KN3 [P4/mmm] by DFT-r2SCAN -> ε∞ 2.36, minimum optical phonon frequency at q = 0 87 1/cm, ω_max(Γ) with LO–TO splitting 2235 1/cm [experiment: KN3 (I4/mcm): electronic permittivity 2.3]
K2NaLuCl6 [Fm-3m] by DFT-HSE06 -> computed lowest direct bandgap 6.32 eV
Ge1 O3 Ti1 [R-3] by DFT-HSE06 -> computed energy band gap 2.09 eV
iron mononitride (FeN) [F-43m], double counting: following, kelvin: 600 by PBEsol+DMFT at 600 K with no U on the anions, paramagnetic -> DMFT gap in the paramagnetic phase 0.0 eV, DMFT mass enhancement 1/Z 1.7, DMFT electronic specific heat coefficient per formula unit 6.3 mJ/(mol K²), largest long-lived local moment of the paramagnet along a single axis from dynamical mean-field theory 0.6 μB, maximum instantaneous local moment along a single axis (DMFT) 2.02 μB